Calculated properties

We ran r2SCAN+rVV10 on Sr$_{4}$TlSb$_{3}$O (I4/mcm, No. 140) and found that its mean Bader charge (Sr) is 1.42 e, its mean Bader charge (Tl) is 0.02 e, its mean Bader charge (Sb) is -1.40 e and its mean Bader charge (O) is -1.52 e.
We ran DFT (r2SCAN) on ErZnTl (P6$_{3}$/mmc, No. 194) and found that its permittivity at 633 nm (ε1) is -3.8 and its permittivity at 633 nm (ε2) is 18.
When K$_{4}$PbPu$_{3}$O$_{12}$ (Im$\bar{3}$m, No. 229) is calculated with DFT (r2SCAN), the sizes of spin moments (with spin-orbit coupling, Pu) is 1.78 μB and the net spin moment (with spin-orbit coupling) is 5.65 μB per formula unit.
We ran DFT (r2SCAN) on Zr3Fe3GaGe2 (P-62m) and found that its log moment slope with log volume is 0.92 and its hydrostatic bulk modulus is 134 GPa.